DFT results

Within PBE0-D3(BJ)//ωB97X-D3(BJ), the gas-phase ion-pair formation e⁻ + furan → C4H3O⁺ (SMILES [c]1ccoc1) + H⁻ + e⁻ (remark: not checked against measurements) is found to have a thermochemical reaction threshold ΔE(0 K) of 13.24 eV.
the gas-phase dissociative ionization e⁻ + SnMe2(SiH3) → SnMe2⁺ + SiH3 + 2 e⁻ was studied in r2SCAN-D4//ωB97X-D3(BJ) (remark: not checked against measurements), where its thermochemical reaction threshold ΔE(0 K) equals 9.21 eV.
the gas-phase dissociative electron attachment e⁻ + CH2=C=O → CH2C + O⁻ (parent molecule: ketene) was studied in B2GP-PLYP-D3(BJ)//ωB97X-D3(BJ) (remark: not checked against measurements), where its thermochemical reaction threshold ΔE(0 K) equals 5.96 eV.
the gas-phase dissociative ionization e⁻ + Al(NMe2) → Al⁺ + NMe2 + 2 e⁻ was studied in PBE0-D3(BJ)//ωB97X-D3(BJ) (remark: not checked against measurements), where its thermochemical reaction threshold ΔE(0 K) equals 9.68 eV.
Within B2GP-PLYP-D3(BJ)//ωB97X-D3(BJ), the gas-phase dissociative electron attachment e⁻ + BMe(NEt2) → B(NEt2) + CH3⁻ (remark: not checked against measurements) is found to have a thermochemical reaction threshold ΔE(0 K) of 2.97 eV.
Within PBE0-D3(BJ)//ωB97X-D3(BJ), the gas-phase dissociative electron attachment e⁻ + POI → PI⁻ + O (remark: not checked against measurements) is found to have a thermochemical reaction threshold ΔE(0 K) of 4.67 eV.
Within ωB97M-V//ωB97X-D3(BJ), the gas-phase dissociative ionization e⁻ + Fe(CO)4(NH3) → Fe(CO)4 + NH3⁺ + 2 e⁻ (remark: not checked against measurements; the double hybrid and the other functionals disagree; a ground state's spin is unsure) is found to have a thermochemical reaction threshold ΔE(0 K) of 10.99 eV.
Br atom elimination from SbCl₂Br upon gas-phase electron capture to leave the SbCl₂⁻ anion was studied in PBE0-D3(BJ)//ωB97X-D3(BJ) (remark: not checked against measurements; a ground state's spin is unsure), where its thermochemical reaction threshold ΔE(0 K) equals 1.03 eV.
Within r2SCAN-D4//ωB97X-D3(BJ), the FeF₂ + F⁻ channel of DEA to gaseous FeF₃ (remark: not checked against measurements) is found to have a thermochemical reaction threshold ΔE(0 K) of 0.65 eV.
Within PBE0-D3(BJ)//ωB97X-D3(BJ), the gas-phase dissociative ionization e⁻ + InMe2(SMe) → InMe(SMe)⁺ + CH3 + 2 e⁻ (remark: not checked against measurements) is found to have a thermochemical reaction threshold ΔE(0 K) of 8.88 eV.
Within B2GP-PLYP-D3(BJ)//ωB97X-D3(BJ), the Mo(O)H + O⁻ channel of DEA to gaseous MoO₂H (remark: not checked against measurements) is found to have a thermochemical reaction threshold ΔE(0 K) of 5.36 eV.
Within CCSD(T)//ωB97X-D3(BJ), the formation of the In(OH)⁺/O⁻ ion pair in electron collisions with free InO(OH) molecules (remark: not checked against measurements) is found to have a thermochemical reaction threshold ΔE(0 K) of 10.17 eV.
the gas-phase dissociative electron attachment e⁻ + P(tBu)Cl2 → P(tBu)Cl⁻ + Cl was studied in CCSD(T)//ωB97X-D3(BJ) (remark: not checked against measurements), where its thermochemical reaction threshold ΔE(0 K) equals 2.12 eV.
Within B2GP-PLYP-D3(BJ)//ωB97X-D3(BJ), the gas-phase ion-pair formation e⁻ + MoCl5(SMe2) → MoCl5⁻ + Me2S⁺ + e⁻ (remark: not checked against measurements) is found to have a thermochemical reaction threshold ΔE(0 K) of 5.53 eV.
Within r2SCAN-D4//ωB97X-D3(BJ), the gas-phase dissociative electron attachment e⁻ + MoI → Mo⁻ + I (remark: not checked against measurements; includes a large, rough spin-orbit shift) is found to have a thermochemical reaction threshold ΔE(0 K) of 2.22 eV.
dissociative electron attachment to gas-phase Si₂H₅(NiPr₂) forming Si₂H₅⁻ and NiPr₂ (parent molecule: (diisopropylamino)disilane) was studied in CCSD(T)//ωB97X-D3(BJ) (remark: not checked against measurements), where its thermochemical reaction threshold ΔE(0 K) equals 1.84 eV.